Computed values

MoVS4 in P-6m2
functional: r²SCAN+D3(BJ)
electronic DOS in a window of about ±0.4 eV centered on the Fermi energy: 0.157 states/eV per atom
spin polarization near EF: -36.11 %
maximum site-projected spin moment: 0.845 μB

Sn5SiC6 in P31m, N substituting for C (site 3 of 3), 1 in 18
functional: r2SCAN
unit-cell parameter a: 6.032 Å
unit cell dimension c: 5.713 Å
mean dopant-site bond length (CN = 4): 2.171 Å
change in average atomic volume: 0.330 %

chalcopyrite CuInS2 in I-42d, (110) surface plane, 7.9 Å thick film
functional: PET-OMat-S (machine-learned potential)
surface formation energy: 0.40 J/m2

AlB3P4 in P-43m
functional: LDA
shear modulus (VRH average): 105.3 GPa
Young's modulus (Voigt–Reuss–Hill average): 253.3 GPa
stiffness matrix element C11: 254.4 GPa
stiffness matrix element C12: 85.79 GPa
stiffness matrix element C44: 122.2 GPa

InGaSb2 in Pmn2_1
functional: PBE
V/N: 33.2 Å³ per atom

TiN in I4/mmm, ε_biaxial = -4.5%, strain plane (001)
functional: LDA
unit-cell parameter a: 2.821 Å
unit cell dimension c: 4.252 Å

SnGe9Si2 in P3m1, Bi(Sn) center, 1 in every 4 substituted
functional: WC
remark: doubtful: it includes the strain energy of another functional's geometry
energy of substitution: 0.84 eV

AlBSb2 in R3m, Ga substituting for Al, 1 in 7
functional: PBEsol
unit-cell parameter a: 4.000 Å
unit cell dimension c: 20.25 Å
mean dopant-site bond length (CN = 4): 2.574 Å
change in average atomic volume: -0.256 %

ScRuP in P-62m
functional: PBEsol
electronic DOS in a window of about ±0.4 eV centered on the Fermi energy: 0.364 states/eV per atom

Al2AsSb in P3m1, (11-20) surface, 4.2 Å film
functional: PBEsol
surface formation energy: 0.54 J/m2

CuInTe2 in C2/m
functional: PET-OMAD-S (machine-learned potential)
B0: 62 GPa
lab value: CuInTe2 (chalcopyrite, I-42d): bulk modulus = 36 GPa

famatinite Cu3SbS4 in I-42m, W substituting for Sb, 1 in 4
functional: BLYP
electronic DOS in a window of about ±0.4 eV centered on the Fermi energy: 0.243 states/eV per atom

SrCdGeTe4 in P-42m, (100) surface, 12.6 Å film
functional: PBE
electron affinity χ: 4.80 eV

TaWSe4 in P-6m2, Nb(Ta) center, 1 in every 4 substituted
functional: optB88-vdW
electronic DOS in a window of about ±0.4 eV centered on the Fermi energy: 0.358 states/eV per atom

Ti2SiGe in P2/m, (110) surface plane, 4.5 Å thick film
functional: PBE
work function: 4.52 eV

KNaPd4O6 in R3m
functional: PBE
V/N: 16.4 Å³ per atom

FeNiB2 in Pmn21, (100) surface, 9.2 Å film
functional: PBE
remark: doubtful
surface formation energy: 2.98 J/m2

InAl2P3 in P3m1
functional: PBEsol
E_f: -0.43 eV/atom

pyrite-type MgO2, Cl(O) center, 6.25% Cl substitution
functional: PBE
net spin magnetization integrated over the cell: 1 μB
maximum site-projected spin moment: 0.545 μB

Ge2Sb2Se5, neutral V(Se) center (next to 3 Ge and 3 Sb) in a sheet, 36-atom cell, chemical potentials of the pure elements
functional: PET-MAD-S 1.6 (machine-learned potential)
formation enthalpy: 1.78 eV

RuB2-type OsB2, (100) surface plane, 4.3 Å thick film
functional: PBEsol
surface formation energy: 3.06 J/m2

Al8N2As4SbP in Fmm2
functional: r2SCAN
electron effective mass: 0.17 mₑ

BaSrZnAs2 in P3m1, (11-20) surface plane, 6.6 Å thick film
functional: PET-OMat-S (machine-learned potential)
surface formation energy: 0.35 J/m2

PtPd2Ni3Si3 in Amm2, neutral Pt(Si) center (next to 6 Ni, 2 Pd and 1 Pt), 36-atom cell, chemical potentials of the pure elements
functional: PBEsol
formation enthalpy: 4.12 eV

Ga3AlN3P in P3m1, C(N) center (next to 1 Al and 3 Ga), 1 in every 12 substituted
functional: PBEsol
unit-cell parameter a: 3.290 Å
unit cell dimension c: 11.11 Å
mean dopant-site bond length (CN = 4): 1.945 Å
change in average atomic volume: 0.044 %

InGaAlAs3 in P6_3mc, (10-10) surface plane, 3.5 Å thick film
functional: PBEsol
surface formation energy: 0.50 J/m2

Cd4HgS5 in R3m, (11-20) surface, 8.3 Å film
functional: r2SCAN
mean distance to the closest neighbouring atom: 2.486 Å
extent of the slab's atomic coordinates along the surface normal: 6.785 Å
shortest interatomic distance d_min: 2.469 Å

L11 NiCu, (11-20) surface plane, 7.5 Å thick film
functional: revPBE
work function: 4.26 eV

cubic CaF2, (111) surface plane, 15.9 Å thick film
functional: WC
remark: doubtful: it includes the strain energy of another functional's geometry
surface formation energy: 0.44 J/m2
lab value: surface energy = 0.45 J/m² (single crystal, (111) face, low temperature, cleavage)

K2Pb7 in P-3m1
functional: PET-OMAD-S (machine-learned potential)
remark: doubtful: it relaxed to a cell whose proportions differ from the given one's by over 8%
E_f: -0.11 eV/atom

PbSnSSe in R3m, (11-20) surface plane, 8.4 Å thick film
functional: vdW-DF-cx
IP: 4.42 eV

fluorite-type Al2Cu, (111) surface plane, 13.2 Å thick film
functional: r2SCAN
electronic DOS in a window of about ±0.2 eV centered on the Fermi energy: 0.386 states/eV per atom